Simulation summary

## amorphous SiO2 with a surface Si-CH3 density of 4.1 nm⁻², C atom (in C12H28HfO4; bonded to 3 H and C; one of 8 alike) of reacted Hf(OiPr)4 (split into C9H21HfO3 (on O) and C3H7O (on Si)), adsorbate coverage of 0.34 per nm²
r2SCAN ΔSCF on r2SCAN+rVV10 geometries results
remark: its lab check passed, but had no case like this; one small patch, and a learned potential made the glass; other products may be lower
EB(C 1s) (adsorbate-free surface E_vac = 0, calibrated to one experimental line): 289.92 eV

## OH-terminated anatase TiO2(001) (4.7 terminal OH nm⁻²), C atom (bonded to 3 H and C) of intact adsorbed Si(nPr)Cl3, adsorbate coverage of 0.78 per nm²
r2SCAN ΔSCF on r2SCAN+rVV10 geometries results
remark: its lab check passed, but had no case like this; the real surface's full reconstruction is left out
EB(C 1s) (adsorbate-free surface E_vac = 0, calibrated to one experimental line): 289.78 eV

## bare AlN(10-10), C atom (bonded to H, 2 C and Co; one of 5 alike) of intact adsorbed CoCp(CO)2, coverage 1.08 per nm²
PBEsol ΔSCF on r2SCAN+rVV10 geometries results
remark: its lab check passed, but had no case like this
EB(C 1s) (adsorbate-free surface E_vac = 0, calibrated to one experimental line): 290.17 eV

## hydroxylated α-Al2O3(0001) (15.3 bridging OH/nm²), C atom (in C5CrO5; bonded to O and Cr; one of 5 alike) of the adsorbed product of the step Cr(CO)6 → Cr(CO)5* + CO, adsorbate coverage of 0.73 per nm²
r2SCAN ΔSCF on r2SCAN+rVV10 geometries results
remark: its lab check passed, but had no case like this; the product may have lower forms; less sure, as electrons probably drifted into a level that the hole pulls down
EB(C 1s) (adsorbate-free surface E_vac = 0, calibrated to one experimental line): 291.41 eV

## p(2×2) asymmetric-dimer reconstruction of clean Ge(100), C atom (bonded to H, 2 C and Co; one of 5 alike) of intact adsorbed CoCp(CO)2, adsorbate coverage of 0.78 per nm²
r2SCAN ΔSCF on r2SCAN+rVV10 geometries results
remark: its lab check passed, but had no case like this; less sure, as electrons probably drifted into a level that the hole pulls down
EB(C 1s) (adsorbate-free surface E_vac = 0, calibrated to one experimental line): 290.38 eV

## bare (111)-oriented copper surface, C atom (bonded to 3 H and C; one of 6 alike) of intact adsorbed 2,2,6,6-tetramethyl-3,5-heptanedione (enol), adsorbate coverage of 0.67 per nm²
PBEsol ΔSCF on r2SCAN+rVV10 geometries results
remark: its lab check passed, but had no case like this
BE(C 1s) relative to the Fermi edge with single-line experimental calibration: 284.59 eV

## monoclinic HfO2 (-111) surface after fluorination (18.3 × 10¹⁴ F atoms/cm²), C atom (bonded to 2 H, N and C; C-N 1.46 Å, C-C 1.53 Å; one of 3 alike) of intact adsorbed Hf(NEtMe)4, adsorbate coverage of 0.76 per nm²
r2SCAN ΔSCF on r2SCAN+rVV10 geometries results
remark: its lab check passed, but had no case like this; the surface is metastable, as it has a lower form; a bond of the surface opens
EB(C 1s) (adsorbate-free surface E_vac = 0, calibrated to one experimental line): 291.65 eV

## bare Si(111), with adatoms and rest atoms (2×2), C atom (bonded to 3 H and N; one of 2 alike) of intact adsorbed SiMe3(NMe2), coverage 0.65 per nm²
HSE06 ΔSCF on r2SCAN+rVV10 geometries results
remark: its lab check passed, but had no case like this; the real surface's full reconstruction is left out
EB(C 1s) (adsorbate-free surface E_vac = 0, calibrated to one experimental line): 291.59 eV

## clean β-Ga2O3(010) surface, C atom (in C2H6N; bonded to 3 H and N; one of 2 alike) of reacted SiMe2(NMe2)2 (split into C4H12NSi (on Ga and O) and C2H6N (on Ga)), adsorbate coverage of 0.73 per nm²
PBEsol ΔSCF on r2SCAN+rVV10 geometries results
remark: its lab check passed, but had no case like this; the surface is metastable, as it has a lower form; other products may be lower
EB(C 1s) (adsorbate-free surface E_vac = 0, calibrated to one experimental line): 291.22 eV

## bare β-Si3N4(0001), C atom (in C4H10AlO; bonded to H, O and 2 C) of the adsorbed product of the step AlMe2(OiPr) → AlMe(OiPr)* + Me*, coverage 0.67 per nm²
r2SCAN ΔSCF on r2SCAN+rVV10 geometries results
remark: its lab check passed, but had no case like this; the surface is metastable, as it has a lower form; the product may have lower forms
EB(C 1s) (adsorbate-free surface E_vac = 0, calibrated to one experimental line): 292.52 eV

## hydroxylated monoclinic ZrO2(001) surface (7.5 bridging OH/nm²), C atom (in C6H17HfN2O; bonded to 3 H and C; one of 2 alike) of the adsorbed product of the step O-Hf(NEtMe)3* + H2O → O-Hf(NEtMe)2(OH)* + HNEtMe (earlier: Hf(NEtMe)4 binds at O-H and loses NEtMe as HNEtMe), adsorbate coverage of 0.93 per nm²
PBEsol ΔSCF on r2SCAN+rVV10 geometries results
remark: its lab check passed, but had no case like this; the product may have lower forms
EB(C 1s) (adsorbate-free surface E_vac = 0, calibrated to one experimental line): 289.45 eV

## clean (110) surface of GaAs, C atom (bonded to 3 H and Al; C-Al 1.97 Å) of intact adsorbed AlMe2Cl, adsorbate coverage of 0.74 per nm²
r2SCAN ΔSCF on r2SCAN+rVV10 geometries results
remark: its lab check passed, but had no case like this
EB(C 1s) (adsorbate-free surface E_vac = 0, calibrated to one experimental line): 288.17 eV

## clean (10-10) surface of GaN, C atom (bonded to 3 H and C) of intact adsorbed Pt(MeCp)Me3, adsorbate coverage of 1.01 per nm²
HSE06 ΔSCF on r2SCAN+rVV10 geometries results
remark: its lab check passed, but had no case like this; partly dissociated, with a bond stretched by over 18%; at best metastable, as a reacted form is lower
EB(C 1s) (adsorbate-free surface E_vac = 0, calibrated to one experimental line): 290.10 eV

## bare (001) surface of C54-TiSi2, C atom (bonded to 3 H and N; one of 8 alike) of intact adsorbed Ti(NMe2)4, adsorbate coverage of 0.64 per nm²
r2SCAN ΔSCF on r2SCAN+rVV10 geometries results
remark: its lab check passed, but had no case like this; the thin slab distorts; the surface is metastable, as it has a lower form; partly dissociated, with a bond stretched by over 18%
BE(C 1s) relative to the Fermi edge with single-line experimental calibration: 285.49 eV